Calculated properties

Q: What does RPBE give for Ag at the Σ27 (115)[1-10] symmetric tilt grain boundary in fcc Cu (1.0 solute atoms/nm²) (remark: the same calculation in r2SCAN missed its lab check; may depend on the cell's size)?
A: The segregation energy from its most stable site in bulk Cu (negative if bound) (most stable site) is -0.41 eV.

Q: What does RPBE give for Al atom migration along the coincidence-matched Cu(111)/TiN(111) heterointerface with N-terminated TiN (4:3 surface unit cells, twist angle 30°, in-plane strain in TiN of -2.4% and -2.4%) (remark: the same calculation in r2SCAN missed its lab check; an idealized interface)?
A: The segregation energy from its most stable site in bulk Cu (negative if bound) is -0.50 eV.